DFT results

vdW-DF2 gives HfCl4 adsorbed on bare Ru(0001) (coverage 0.99 per nm², intact) a shortest bond from adsorbate Hf to surface Ru of 2.64 Å.